Calculated properties

compound & symmetry & system & functional & calculated smallest direct gap [eV] \\
\hline
BiAlO3 & R-3c & - & HSE06@PBE & 3.699 \\
cesium rubidium calcium chloride CsRbCa$_{2}$Cl$_{6}$ & #123 & same cell size and shape as CsRbPb$_{2}$Cl$_{6}$ & HSE06@PBE & 6.380 \\